{"compound": "bare Ru(0001) surface", "system": "bis(ethylcyclopentadienyl)ruthenium adsorbed on a full inhibitor layer of thiophene (bound by thiophene → C4H4S*; 2.5 per nm²), less one molecule per cell,, 1.57 nm² surface unit cell, gas-phase pressure of 10 Pa", "method": "transition-state theory on rev-vdW-DF2//r2SCAN+rVV10", "remark": "not checked against measurements; with estimated vibrations", "lg θeq for molecular adsorption at 250 °C, with no reactions considered": -5.4}
{"compound": "the gas-phase dissociative ionization e⁻ + SnH(NH2)3 → SnH(NH2)2⁺ + NH2 + 2 e⁻", "method": "CCSD(T)//ωB97X-D3(BJ)", "remark": "not checked against measurements", "thermochemical threshold Eth(0 K) [eV]": 9.85}
{"compound": "amorphous Si28B6P4O75 (BPSG, 3 B : 2 P : 14 Si)", "system": "reaction Si-O + NH3 → Si-NH2 + H-O of one molecule with one Si-O bond, one typical bond, r = 1.61 Å, θ(Si–O–Si) = 150°, nearest neighbors of attacked Si: 4 O, of leaving O: 2 Si", "method": "r2SCAN+rVV10", "remark": "barely checked against measurements; the glass is a bond-switching model; probably about 0.2 eV too low, to judge by coupled cluster on molecules", "TS energy (relative to the isolated molecule and bare glass) [eV]": 1.83}
{"compound": "polar orthorhombic (Pca21) HfO2 with Ti on 12.5% of the cation sites", "system": "stress-free, one quasi-random Hf28Ti4O64 cell, uniform polarization reversal with the polar and spacer layers swapping roles", "method": "r2SCAN+rVV10", "V/N_cation at the transition state [Å3]": 34.41, "theoretical energy band gap (at the transition state) [eV]": 3.7}
{"compound": "antipolar orthorhombic Pbca HfO2 with cation fractions of 12.5% indium and 12.5% niobium", "system": "cell and ions relaxed to zero stress, single Hf24In4Nb4O64 SQS cell", "method": "HSE06 on r2SCAN+rVV10 geometries", "remark": "not checked against measurements", "relative energy with respect to the ferroelectric Pca2_1 phase [meV per formula unit]": -7.6}
{"compound": "reaction ZrOCl(g) + e⁻ → ZrCl⁺(g) + O⁻(g) + e⁻", "method": "ωB97M-V//ωB97X-D3(BJ)", "remark": "not checked against measurements", "thermochemical threshold Eth(0 K) [eV]": 12.83}
{"compound": "amorphous Al2O3 with 7.2 OH per nm²", "system": "reaction O-H* + Mo(MeCp)(CO)2(NO) → O-Mo(CO)2(NO)* + MeCpH (Mo(MeCp)(CO)2(NO) = dicarbonyl(methylcyclopentadienyl)(nitrosyl)molybdenum) at a full inhibitor layer of acetylacetone (enol) (bound by Hacac + OH* → C5H7O2* + H2O; 3.6 per nm²), less one molecule per cell,, 1.11 nm² cell, gas at 10 Pa", "method": "transition-state theory on r2SCAN+rVV10", "remark": "not checked against measurements; one patch of a glass that a learned potential made; the slab has a lower form; with estimated vibrations", "common logarithm of the net per-site reaction rate in s⁻¹ at 150 °C, competition from other reactions ignored": -15.6, "common logarithm of the net per-site reaction rate in s⁻¹ at 250 °C, competition from other reactions ignored": -13.0, "common logarithm of the net per-site reaction rate in s⁻¹ at 350 °C, competition from other reactions ignored": -11.3}
{"compound": "silicon", "space_group": "Fd-3m", "system": "Zr_Si at the (111) extrinsic stacking fault, charge state 0", "method": "PBEsol on rescaled r2SCAN geometries (VASP)", "remark": "not checked against measurements; a lower structure may be missing", "E_seg at the site nearest the fault plane, negative for binding [eV]": -0.569}
{"compound": "alpha-quartz silica", "space_group": "P3221", "system": "point defect Te_O, ground-state structure at each charge state q", "method": "DD-r2SCAN", "remark": "not checked against measurements", "relaxation volume for q = +1, EF at the VBM [Å3]": 38.5, "relaxation volume of the defect with charge +1, electron chemical potential at the CBM [Å3]": 59.1}
{"compound": "bare Cu(111) surface", "system": "reaction Hf(NMe2)4 → Hf(NMe2)3* + NMe2* (Hf(NMe2)4 = tetrakis(dimethylamido)hafnium) at a full inhibitor layer of diethyl sulfide (bound by Et2S → C4H9S* + ½ H2; 2.7 per nm²), in-plane cell area 1.48 nm²", "method": "optB88-vdW//r2SCAN+rVV10", "remark": "not checked against measurements; from a constrained structure, not a true saddle; the inhibitors move aside, over an unknown barrier", "apparent activation energy relative to the separated reactants [eV]": 0.44, "ΔE‡ (from the adsorbed state) [eV]": 1.37}
{"compound": "SiClN(C(CH3)(NCH(CH3)2))(CH(CH3)2)* decomposition to SiCl* and iPr-amd* on NiSi(111) with Ni/Si termination", "system": "iPr-amd: N,N'-diisopropylacetamidinate", "method": "harmonic transition-state theory on r2SCAN+rVV10//rev-vdW-DF2", "remark": "the same calculation in rev-vdW-DF2 missed its lab check on barriers", "log10 of the backward rate constant in site⁻¹ s⁻¹ at 300 °C and unit coverages": -2.3}
{"compound": "the first intermediate in the aqueous cleavage of the Si-O bond of Si(OSiH3)(OH)2-OSiH3 (a cluster model of SiO2) by HF2⁻", "system": "3 further explicit waters, etchant at 1 mol/L, associative path; at this point: adduct", "method": "B3LYP-D4/C-PCM", "Si–O distance to the leaving group [Å]": 1.739, "internuclear separation R(Si–F) of the new bond [Å]": 1.794, "new bond–leaving group bond angle [degrees]": 179}